Computed values

transition-state theory on r2SCAN+rVV10 gives the reaction Si-H + HF → Si-F + H2 of one molecule with one Si-H bond in hydrogenated amorphous silicon (a-Si:H) containing 10% hydrogen (H12Si108 supercell) (at one representative 1.5 Å bond, attacked Si with bond lengths Si–H 1.50 Å and Si–Si 2.30, 2.30 and 2.36 Å, leaving H bonded to 1 Si) (remark: not checked against measurements; a learned potential made the glass; some cells of the glass have a lower form; may be several orders of magnitude too high; no tunnelling or back reaction) a log10(r/s⁻¹) for the per-bond rate r at 25 °C and an equilibrium gas pressure of 1 bar of -14.2.